Simulation summary

crystal, symmetry, system, functional, remark, relative energy vs. the Cm ordering with 37% heteroatomic pairs [meV/atom]
ZnCd₃MgS₃Se₂, #8, Cm order with 42% unlike pairs, PBEsol, doubtful: it relaxed to a cell whose proportions differ from the given one's by over 8%, -11.65